First-principles data

spin-polarized r²SCAN+rVV10 on geometries relaxed without spin predicts that a shorted capacitor of polar (Pca21) ZrO2 (001) between Ti-ended TiN(111) electrodes (8 cation planes thick, rock-salt TiN strained to fit the film, abrupt single-domain model, polarization counted from cubic fluorite, with 1 O added for each outermost cation at its top interface, polarized toward the top interface) (remark: not checked against measurements; includes any change in the interface's reconstruction) has an energy relative to the stoichiometric interface (O2 reference at 0 K, uncorrected) of -5.57 eV per O added.

PBEsol with a finer k-mesh on r²SCAN+rVV10 geometries predicts that a short-circuited TiN(111)/HfO2(001)/TiN(111) capacitor with a polar Pca2_1 film and Ti-terminated electrodes (8 cation planes thick, rock-salt TiN strained to fit the film, abrupt single-domain model, polarization counted from cubic fluorite, with 1/2 O added for each outermost cation at its top interface, polarized toward the top interface) (remark: not checked against measurements; includes any change in the interface's reconstruction) has an energy relative to the stoichiometric interface (O2 reference at 0 K, uncorrected) of -5.41 eV per O added.

PBEsol with a finer k-mesh on r²SCAN+rVV10 geometries gives a RuAl(110)/Pca2_1-Hf0.5Zr0.5O2(001)/RuAl(110) heterostructure under short-circuit boundary conditions (8 cation planes thick, ordered, RuAl in the CsCl structure strained to the film, abrupt single-domain, cubic fluorite reference for P, 1/2 O excess per outermost cation at the top interface, P oriented toward the top interface) (remark: not checked against measurements; includes any change in the interface's reconstruction) an energy relative to the stoichiometric interface (O2 reference at 0 K, uncorrected) of -3.71 eV per O added.

r²SCAN+rVV10 predicts that a shorted capacitor of wurtzite Al0.67Sc0.33N (0001) between Pt(111) electrodes (8 cation planes thick, ordered alloy with zigzag chains of the rarer cation, fcc Pt strained to fit the film, single domain, with 1/3 O added for each outermost cation at its top interface, polarized toward the top interface) (remark: not checked against measurements; an interface reacted; includes any change in the interface's reconstruction) has an energy relative to the stoichiometric interface (O2 reference at 0 K, uncorrected) of -3.11 eV per O added.